Simulation summary

transition-state theory on optB88-vdW//r2SCAN+rVV10 run on W (110), bare, reaction [I]* + HfCl4 → Cl* + [I]HfCl3* at a full inhibitor layer of iodoethane (bound by EtI → C2H4* + I* + ½ H2; 2.7 per nm²), less one molecule per cell,, 1.48 nm² supercell, gas pressure 10 Pa (remark: not checked against measurements; the product can fall back, so it assumes a further step that takes 1 s; the reference layer relaxed to a lower form; with estimated vibrations) finished: log10 of net reaction events per site per second at 150 °C, disregarding competing reactions = 3.6, log10 of net reaction events per site per second at 250 °C, disregarding competing reactions = 3.0, log10 of net reaction events per site per second at 350 °C, disregarding competing reactions = 1.0
transition-state theory on rev-vdW-DF2//r2SCAN+rVV10 run on amorphous Al2O3 with 7.2 OH per nm², reaction O-H* + Mo(NtBu)2(NMe2)2 → O-Mo(NtBu)2(NMe2)* + HNMe2 (Mo(NtBu)2(NMe2)2 = bis(tert-butylimido)bis(dimethylamido)molybdenum) at a full inhibitor layer of butylphosphonic acid (bound by BuPO3H2 + OH* → PC4H10O3* + H2O; 5.4 per nm²), 1.11 nm² cell, gas at 10 Pa (remark: not checked against measurements; crowded by its periodic images; from a constrained structure, not a true saddle; one patch of a glass that a learned potential made; the final products' energy is unknown; the reference layer relaxed to a lower form; the slab has a lower form; with estimated vibrations) finished: log10 of net reaction events per site per second at 150 °C, disregarding competing reactions = -222.2, log10 of net reaction events per site per second at 250 °C, disregarding competing reactions = -180.9, log10 of net reaction events per site per second at 350 °C, disregarding competing reactions = -152.7
transition-state theory on r2SCAN+rVV10 run on bare Mo(110), reaction MoCl5 → MoCl5* (between the inhibitors) at a full inhibitor layer of pivalic acid (bound by tBuCOOH → C5H9O* + O* + ½ H2; 2.6 per nm²), 1.54 nm² cell, gas at 10 Pa (remark: not checked against measurements; from a constrained structure, not a true saddle; other bonds change too; the adsorbed precursor is ionized, so this holds only at about one per cell; the product can fall back, so it assumes a further step that takes 1 s; the top may be a constrained point on the way into the layer; with estimated vibrations) finished: log10 of net reaction events per site per second at 250 °C, disregarding competing reactions = 4.1, log10 of net reaction events per site per second at 400 °C, disregarding competing reactions = 1.9, log10 of net reaction events per site per second at 550 °C, disregarding competing reactions = -1.0
transition-state theory on rev-vdW-DF2//r2SCAN+rVV10 run on Ru (0001), bare, reaction Ti(NMe2)4 → Ti(NMe2)3* + NMe2* (Ti(NMe2)4 = tetrakis(dimethylamido)titanium) at a full inhibitor layer of acetic acid (bound by AcOH → C2H3O2* + ½ H2; 7.6 per nm²), 1.57 nm² supercell, gas pressure 10 Pa (remark: not checked against measurements; from a constrained structure, not a true saddle; its electronic state is in doubt; the final products' energy is unknown; the inhibitors move aside, over an unknown barrier; with estimated vibrations) finished: log10 of net reaction events per site per second at 150 °C, disregarding competing reactions = -80.7, log10 of net reaction events per site per second at 250 °C, disregarding competing reactions = -66.6, log10 of net reaction events per site per second at 350 °C, disregarding competing reactions = -57.0
transition-state theory on r2SCAN+rVV10 run on a-SiO₂ (4.1 OH/nm²), reaction O-H* + Ti(NMe2)4 → O-Ti(NMe2)3* + HNMe2 (Ti(NMe2)4 = tetrakis(dimethylamido)titanium), 1.45 nm² supercell, gas pressure 10 Pa (remark: this method missed its lab check on sticking probabilities; a higher saddle may lie on the way; an unconfirmed saddle; one patch of a glass that a learned potential made; the saddle may be that of another motion; the slab has a lower form; with estimated vibrations) finished: log10 of net reaction events per site per second at 150 °C, disregarding competing reactions = 4.2, log10 of net reaction events per site per second at 250 °C, disregarding competing reactions = 4.2, log10 of net reaction events per site per second at 350 °C, disregarding competing reactions = 3.5, log10 of net reaction events per site per second at 450 °C, disregarding competing reactions = 2.3
transition-state theory on r2SCAN+rVV10 run on amorphous HfO2 with 6.7 OH per nm², reaction O-H* + Hf(MeCp)2Me(OMe) → O-Hf(MeCp)2Me* + MeOH (Hf(MeCp)2Me(OMe) = methoxo(methyl)bis(methylcyclopentadienyl)hafnium) at a full inhibitor layer of acetylacetone (enol) (bound by Hacac + OH* → C5H7O2* + H2O; 3.3 per nm²), less one molecule per cell,, 1.19 nm² cell, gas at 10 Pa (remark: not checked against measurements; a spectator ligand has slipped on or left its metal; a surface atom is drawn up, over an unknown barrier; one patch of a glass that a learned potential made; with estimated vibrations) finished: log10 of net reaction events per site per second at 150 °C, disregarding competing reactions = -21.5, log10 of net reaction events per site per second at 250 °C, disregarding competing reactions = -18.1, log10 of net reaction events per site per second at 350 °C, disregarding competing reactions = -15.9
transition-state theory on optB88-vdW//r2SCAN+rVV10 run on a-Si₃N₄ with 4.3 NH₂/nm² and 4.3 NH/nm², reaction [C2H3O2]* + MoOF4 → F* + [C2H3O2]MoOF3 at a full inhibitor layer of acetic acid (bound by AcOH + NH2* → C2H3O2* + NH3; 4.3 per nm²), less one molecule per cell,, 1.16 nm² supercell, gas pressure 10 Pa (remark: not checked against measurements; from a constrained structure, not a true saddle; its edge-sharing tetrahedra may be unusually reactive; one patch of a glass that a learned potential made; the slab has a lower form; with estimated vibrations) finished: log10 of net reaction events per site per second at 250 °C, disregarding competing reactions = -5.2, log10 of net reaction events per site per second at 400 °C, disregarding competing reactions = -4.0, log10 of net reaction events per site per second at 550 °C, disregarding competing reactions = -3.2
transition-state theory on rev-vdW-DF2//r2SCAN+rVV10 run on pristine (110) surface of NiAl, reaction aniline → C6H6N* + H* (by C-H scission), 0.92 nm² supercell, gas pressure 10 Pa (remark: this method missed its lab check on sticking probabilities; assumes that the H is carried off; with estimated vibrations) finished: log10 of net reaction events per site per second at 150 °C, disregarding competing reactions = -3.0, log10 of net reaction events per site per second at 250 °C, disregarding competing reactions = -2.6, log10 of net reaction events per site per second at 350 °C, disregarding competing reactions = -2.3, log10 of net reaction events per site per second at 450 °C, disregarding competing reactions = -2.0
transition-state theory on r2SCAN+rVV10 run on a-TiO₂ substrate with 4.1 OH per nm² after the Ru(PhEt)(Et-chd) precursor has reacted with a surface O-H group to give bound O-Ru(PhEt)(Et-chd·H), reaction Ru(PhEt)(Et-chd·H)* + H2 → RuH(PhEt)* + Et-chd·H2, 1.46 nm² supercell, gas pressure 10 Pa (remark: not checked against measurements; a higher saddle may lie on the way; a lower path may exist; one patch of a glass that a learned potential made; the precursor's own reaction is doubtful; the saddle may be that of another motion; with estimated vibrations) finished: log10 of net reaction events per site per second at 150 °C, disregarding competing reactions = -12.0, log10 of net reaction events per site per second at 250 °C, disregarding competing reactions = -9.0, log10 of net reaction events per site per second at 350 °C, disregarding competing reactions = -6.9, log10 of net reaction events per site per second at 450 °C, disregarding competing reactions = -5.3
transition-state theory on optB88-vdW//r2SCAN+rVV10 run on Cu (111), bare, reaction [C4H9S]* + Hf(MeCp)2Me(OMe) → Me* + [C4H9S]Hf(MeCp)2(OMe) (Hf(MeCp)2Me(OMe) = methoxo(methyl)bis(methylcyclopentadienyl)hafnium) at a full inhibitor layer of butanethiol (bound by BuSH → C4H9S* + ½ H2; 6.1 per nm²), less one molecule per cell,, 1.48 nm² supercell, gas pressure 10 Pa (remark: not checked against measurements; from a constrained structure, not a true saddle; the final products' energy is unknown; with estimated vibrations) finished: log10 of net reaction events per site per second at 150 °C, disregarding competing reactions = -43.6, log10 of net reaction events per site per second at 250 °C, disregarding competing reactions = -35.9, log10 of net reaction events per site per second at 350 °C, disregarding competing reactions = -30.7
transition-state theory on HSE06-D3(BJ)//r2SCAN+rVV10 run on monoclinic ZrO₂(-111), hydroxylated (4.5 bridging OH per nm²), reaction [C4H10O3P]H* + MoO2Cl2 → [C4H10O3P]MoOCl2(OH)* at a full inhibitor layer of butylphosphonic acid (bound by BuPO3H2 + OH* → PC4H10O3* + H2O; 4.5 per nm²), less one molecule per cell,, 1.33 nm² supercell, gas pressure 10 Pa (remark: not checked against measurements; a chelated product may be lower; an unconfirmed saddle; the product can fall back, so it assumes a further step that takes 1 s; the reference layer relaxed to a lower form; with estimated vibrations) finished: log10 of net reaction events per site per second at 250 °C, disregarding competing reactions = -13.1, log10 of net reaction events per site per second at 400 °C, disregarding competing reactions = -13.5, log10 of net reaction events per site per second at 550 °C, disregarding competing reactions = -13.7
transition-state theory on optB88-vdW//r2SCAN+rVV10 run on pristine C54-TiSi₂(001), reaction Ru(EtCp)(NC4H4) → Ru(EtCp)* + NC4H4* (Ru(EtCp)(NC4H4) = (ethylcyclopentadienyl)(pyrrolyl)ruthenium), 1.57 nm² supercell, gas pressure 10 Pa (remark: r2SCAN+rVV10 missed its lab check on sticking probabilities; a higher saddle may lie on the way; the adsorbed molecule has a nearly broken bond; the product can fall back, so it assumes a further step that takes 1 s; the slab has a lower form) finished: log10 of net reaction events per site per second at 150 °C, disregarding competing reactions = -2.0, log10 of net reaction events per site per second at 250 °C, disregarding competing reactions = -1.6, log10 of net reaction events per site per second at 350 °C, disregarding competing reactions = -1.2, log10 of net reaction events per site per second at 450 °C, disregarding competing reactions = -1.0